DFT results

C<sub>18</sub>H<sub>20</sub>Au<sub>2</sub>N<sub>8</sub> (P-1) | r²SCAN+rVV10 | average Bader volume of Au: 28.8 Å^3 | average Bader volume of C: 9.4 Å^3 | average Bader volume of N: 16.9 Å^3 | average Bader volume of H: 5.3 Å^3
BaSn<sub>2</sub>BrF<sub>5</sub> (P4/nmm) | DFT-r2SCAN | minimum Sn–F interatomic distance: 2.18 angstrom | minimum Ba–F interatomic distance: 2.76 angstrom | minimum Sn–Br interatomic distance: 3.38 angstrom